- TlO₄Br(0 0 1) slab [Pnma], film 11.4 angstroms in thickness: DFT-PBEsol electron affinity (EA) 4.65 eV
- Na₃Ba₃SbBi₂ [P31m], neutral native bismuth interstitial, supercell size: 27 atoms: optB86b-vdW (remark: doubtful) net spin magnetisation per cell 0.211 Bohr magnetons, largest local magnetic moment (spin contribution) 0.035 Bohr magnetons
- intermetallic NiPt₃Pd₈Tl₄ [I4/mmm]: DFT-PBEsol V/N 16.0 Å3/atom
- H₈CdCuO₄Cl₄ [P-1], oxygen-site nitrogen (2-fold site), 1 out of 8: DFT (LDA) net spin magnetisation per cell 1 Bohr magnetons, largest local magnetic moment (spin contribution) 0.521 Bohr magnetons
- cobalt selenide Co₅Se₈ [F-43m], (0 0 1)-oriented surface, film 4.8 angstroms in thickness: DFT-HSE06 electronic DOS in a window of about ±0.2 eV centered on the Fermi energy 0.446 states/eV per atom
- Mg3ZnC4N8 [R-3m]: DFT (LDA) (remark: doubtful) harmonic average of the effective mass of holes over crystal directions 0.878 mₑ
- La2BiSbTe2 [P-4m2], neutral Te interstitial, 24-atom cell: r²SCAN0 computed max. energy gap near E_F 0.441 eV, computed electronic gap between occupied and empty levels 0.441 eV
- hexagonal lanthana, oxygen-site germanium (6-fold site), 1 out of 18: DFT-PBEsol computed electronic gap between occupied and empty levels 0.000 eV
- intermetallic Ba₂MgSn₆ [P-3m1]: DFT-r2SCAN V/N 30.4 Å3/atom
- In₂Ga₂P₃As [P3m1]: r²SCAN+D3(BJ) heat of formation -0.37 eV/atom
- potassium lutetium oxide KLuO₂ [R-3m], neutral lutetium vacancy defect, 28-atom cell, μ_i = μ_i(pure element): SevenNet-l3i5+D3(BJ) (machine-learned potential) E_form 13.14 eV
- sodium hafnium iodide Na₂HfI₆ [R-3], ultrathin sheet, 2-layer: r²SCAN+D3(BJ) ionization potential (IP) 6.78 eV
- intermetallic Ru₄IrNiAl₄(1 1 0) slab [P4mm], film 6.2 angstroms in thickness: DFT-PBEsol electronic DOS in a window of about ±0.2 eV centered on the Fermi energy 1.151 states/eV per atom
- Cu2NiO3 [Pmmn], (010) surface, 4.7 Å film: DFT-r2SCAN (remark: not the ground state; doubtful) magnetization M 0.41 μ_B/atom
- Nb₅Ge₂Sb [I4/mcm], neutral interstitial hydrogen, 32-atom cell, μ_i = μ_i(pure element): DFT (LDA) (remark: doubtful: it includes the strain energy of another functional's geometry) E_form -1.01 eV
- InGa₅Te₃Se₃ [Cm], ultrathin sheet, 1-layer: rVV10 cleavage energy E_cl 0.35 J/m^2
- LiLuTe2 [R-3m], (11-20) surface, 6.3 Å film: DFT-HSE06 avg. NN distance r_NN 2.883 angstrom, slab thickness between the outermost nuclei 4.459 angstrom, smallest interatomic separation 2.813 angstrom
- iridium cobalt silicide IrCo₃Si₂ [Pmc2₁]: DFT (LDA) electronic DOS in a window of about ±0.4 eV centered on the Fermi energy 0.972 states/eV per atom, electron spin polarization in an energy window around E_F -8.44 %, largest local magnetic moment (spin contribution) 0.470 Bohr magnetons
- intermetallic MnIr₂Al₃ [P4/mmm]: DFT-HSE06 computed E_gap 0.00 eV
- scandium tantalum niobium oxide Sc₂TaNbO₈ [Immm]: AM05 (remark: doubtful: the cell and its end members may not have kept one structure) ScTaO₄–ScNbO₄ mixing energy (Cmmm endmembers as reference) -0.068 meV atom⁻¹
- AgIn₂Te₃I [P1], neutral tellurium-on-iodine antisite, supercell size: 28 atoms: BEEF-vdW (remark: doubtful: the moment doesn't fit the electron count, so bands are partly filled on this k-mesh) net spin magnetisation per cell 0.799 Bohr magnetons, largest local magnetic moment (spin contribution) 0.198 Bohr magnetons
- VRu4Ge3 [I4/mmm]: DFT-PBEsol electronic DOS in a window of about ±0.2 eV centered on the Fermi energy 0.498 states/eV per atom, modulus of rigidity (Hill average) 94.55 GPa, VRH-averaged elastic modulus E 251.7 GPa, elastic tensor component C11 375.0 GPa, elastic tensor component C12 200.2 GPa, elastic tensor component C13 168.2 GPa
- intermetallic Hf₄CuZn [P4/mcc], neutral hafnium-on-copper antisite, 24-atom cell, μ_i = μ_i(pure element): DFT-HSE06 (remark: doubtful: it includes the strain energy of another functional's geometry) E_form 1.13 eV
- intermetallic La₅Ga₄Al(1 0 1) slab [P4/mmm], film 14.6 angstroms in thickness: DFT-r2SCAN avg. NN distance r_NN 3.084 angstrom, slab thickness between the outermost nuclei 13.54 angstrom, smallest interatomic separation 2.787 angstrom